{"formula": "tungsten titanium telluride (WTiTe4)", "sg": "Cmm2, No. 35", "xc": "r2SCAN+rVV10", "E_form [eV atom⁻¹]": -0.34}
{"formula": "manganese aluminum germanide (MnAl2Ge)", "sg": "Cmcm, No. 63", "case": "in the ferromagnetic phase", "xc": "GGA-PBEsol", "E_form [eV atom⁻¹]": -0.18}
{"formula": "Ba2AgTl4Al3 intermetallic", "sg": "P-4m2, No. 115", "xc": "r2SCAN+rVV10", "E_form [eV atom⁻¹]": -0.25}
{"formula": "C5H10N2Te2", "sg": "C2/c, No. 15", "xc": "r2SCAN+D3(BJ)", "E_form [eV atom⁻¹]": 0.02}
{"formula": "hafnium selenide (Hf2Se3)", "sg": "C2/m, No. 12", "xc": "r2SCAN+D3(BJ)", "E_form [eV atom⁻¹]": -1.45}
{"formula": "barium aluminum titanium oxide (BaAl2TiO6)", "sg": "R3, No. 146", "case": "ordered R3 structure with 33% unlike-atom pairs", "xc": "HSE", "E_form [eV atom⁻¹]": -3.12}
{"formula": "Sc5SeTe4", "sg": "R-3m, No. 166", "xc": "GGA-PBEsol", "E_form [eV atom⁻¹]": -1.26}
{"formula": "chromium titanium fluoride (CrTiF5)", "sg": "Immm, No. 71", "xc": "HSE", "remark": "doubtful: it includes the strain energy of another functional's geometry", "E_form [eV atom⁻¹]": -3.25}
{"formula": "strontium scandium niobium oxide (Sr2ScNbO6)", "sg": "Fm-3m, No. 225", "xc": "GGA-PBEsol", "E_form [eV atom⁻¹]": -3.22}
{"formula": "In2NiIr2Hf3Mg", "sg": "Amm2, No. 38", "xc": "r²SCAN", "E_form [eV atom⁻¹]": -0.62}
{"formula": "Ni5ZnAl2 intermetallic", "sg": "Cmmm, No. 65", "xc": "LDA", "remark": "doubtful: it includes the strain energy of another functional's geometry", "E_form [eV atom⁻¹]": -0.50}
{"formula": "TiRu5Al4 intermetallic", "sg": "P4/mmm, No. 123", "xc": "HSE", "remark": "doubtful: it includes the strain energy of another functional's geometry", "E_form [eV atom⁻¹]": -0.90}